Simulation summary

## In1 Mg1 Pd1 (space group F-43m, No. 216), wavelength: 633, thickness: 10
PBEsol, from the optical spectrum results
ħω_p (Drude): 7.57 eV

## Ga4Si3O8 (space group P-1)
r²SCAN with independent particles and HSE06's gap, where absorption reaches 1 per μm results
remark: by direct transitions alone, 0.17 eV above the indirect gap
E(α = 1 μm⁻¹): 1.69 eV

## Cs2SrH2F2 (space group Pbam)
r²SCAN+rVV10 results
maximum zone-center phonon frequency without the nonanalytic correction: 970 cm⁻¹
ratio of strongest-line to total infrared intensity (I_max/I_tot): 30 %
band strength A of the most intense infrared absorption: 1892 km/mol per formula unit
volume-normalised total infrared band strength: 37.35 km/mol per Å³

## Ca1 Li2 Rh1 (space group Fm-3m, No. 225)
DFT-r2SCAN results
second-highest principal plasma energy divided by the highest: 1
average interband ε_2 from 800 to 2500 nm: 23.1
average C_abs/V of a small sphere in water (λ = 700–1350 nm): 5.5 μm² per μm³
average C_abs/V of a small sphere in water (λ = 400–700 nm): 12.6 μm² per μm³

## As7 Cs1 K2 P4 (space group P1, No. 1)
DFT-r2SCAN results
calculated smallest direct band-gap energy E_g,dir: 1.93 eV

## Cl2 N3 Sc1 (space group P-1, No. 2)
r²SCAN+rVV10 results
ρ_calc: 2.34 g cm⁻³
E_compound − E_competing phases: 238 meV atom⁻¹
atomisation energy per atom: 4.69 eV/atom

## Ba1 Be1 Ge1 O4 (space group Cm, No. 8)
DFT-r2SCAN results
cell volume per atom: 14.4 Å3/atom

## Sr2Mg7As6 (space group P2/m)
r²SCAN+rVV10 results
net magnetic moment μ: 0.00 Bohr magnetons per atom